DFT results

CaCrSi₂O₆ (Pbca)
functional: r2SCAN+U
dNN(Si–O): 1.59 angstrom
dNN(Cr–O): 2.00 angstrom
dNN(Ca–O): 2.23 angstrom

Rb2AuTaS4 (Fddd)
functional: r2SCAN+rVV10
mean atomic volume: 28.5 Å³ per atom

copper cobalt tin selenide (Cu₂CoSnSe₄) (I4̄2m)
functional: r2SCAN shifted to the HSE06 gap
refractive index at 589 nm (E ⊥ c): 3.05
index of refraction along c at a wavelength of 589 nm: 3.31

CaIr₂ZnSi (P4/nmm)
functional: r2SCAN meta-GGA
bulk modulus K: 151 GPa

Sr₂MnFeO₆ (Fm3̄m)
functional: r2SCAN+U
EFG tensor eigenvalue Vzz for Sr: 0.00 ×10²¹ V/m²
EFG tensor eigenvalue Vzz for Mn: 0.00 ×10²¹ V/m²
EFG tensor eigenvalue Vzz for Fe: 0.00 ×10²¹ V/m²
EFG tensor eigenvalue Vzz for O: 11.4 ×10²¹ V/m²
EFG asymmetry (O): 0.00
O quadrupolar coupling magnitude: 7.03 MHz

ordered NbW₂.₅Mo₂.₅ (C2/m)
functional: r2SCAN meta-GGA
C44: 162 GPa
C55: 112 GPa
C66: 111 GPa
C15: -0.9 GPa
C25: 0.8 GPa
C35: -2.3 GPa

Cs3NaTh2S6 (C2/m)
functional: r2SCAN+rVV10
normalized first moment of the occupied S 3p projected density of states about the VBM: -0.92 eV

Sr₂Rh₂Cd (Immm)
functional: r2SCAN meta-GGA
Bader volume averaged over Sr sites: 19.6 Å³
Bader volume averaged over Rh sites: 27.9 Å³
Bader volume averaged over Cd sites: 25.2 Å³

SrFe(PO₄)₂ (P1̄)
functional: r2SCAN+U shifted to the HSE06 gap
refractive index (589 nm, 57° from c): 1.24
principal refractive index at 589 nm (34° from b): 1.65
RI at 589 nm (vibration direction 10° from a): 2.07

PtAuCl₄ (P1̄)
functional: r2SCAN+rVV10
Au-projected spin moment magnitude from a calculation with spin-orbit coupling: 0.37 Bohr magnetons

Na2TlCrBr6 (R3)
functional: r2SCAN+U+rVV10
me*: 1.70 m₀

Cs₂Cu₂US₄ (C2/m)
functional: r2SCAN+rVV10
EFG tensor eigenvalue Vzz for Cs: -10.7 ×10²¹ V/m²
EFG asymmetry (Cs): 0.02
Cs quadrupolar coupling magnitude: 0.885 MHz
highest Cs NQR frequency: 0.190 MHz
EFG tensor eigenvalue Vzz for Cu: -1.40 ×10²¹ V/m²
EFG asymmetry (Cu): 0.23